DFT results

GGA-PBEsol run on TiCoPtGa (R3m), neutral Co vacancy, 32-atom cell finished: spin polarisation near the Fermi level = 9.21 %, net spin moment of the cell = 1.042 μB, largest spin moment on one atom = 1.320 μB
HSE run on Ta2NbO6 (P42/mnm), Fe_Nb center, substitution level 1/4 finished: spin polarisation near the Fermi level = -10.17 %, net spin moment of the cell = 3 μB, largest spin moment on one atom = 3.643 μB
BLYP run on Mg7TiH16 (Fm-3m) (remark: doubtful) finished: spin polarisation near the Fermi level = 43.77 %
GGA-PBEsol run on dicobalt triselenide (Co2Se3), (0001)-oriented slab, approximately 10 Å thick, with Cr on the outermost Co sites finished: spin polarisation near the Fermi level = 3.62 %